Simulation summary

When IrCa in Pm-3m, #221 is calculated with PBE, the ρ is 9.72 g/cm^3, the E_coh is 4.63 eV per atom and the DOS at EF is 0.54 per eV per atom.
We ran r2SCAN on KPO3 in P21/c and found that its net magnetization is 0.00 μ_B/atom.
We ran r2SCAN on RhNbSb in F-43m, #216 and found that its formation enthalpy is -0.44 eV per atom.
When Cu2GaS2Br in I-4m2 (gap: HSE06, wavelength: 589, thickness: 500) is calculated with an independent-particle absorption spectrum with spin-orbit coupling (PBE, with HSE06's shift), the computed absorption onset relative to the band gap with spin–orbit coupling is 0.01 eV, the polarization-dependent absorption edge shift including spin-orbit effects is 0.28 eV, the optical absorption coefficient at 589 nm including spin-orbit coupling is 3.97 per μm, the solar cell efficiency limit η_max at 500 nm absorber thickness including spin-orbit interaction is 28.7 %, the refractive index n at 589 nm (with SOC) is 2.79 and the birefringence at 589 nm with SOC is 0.375.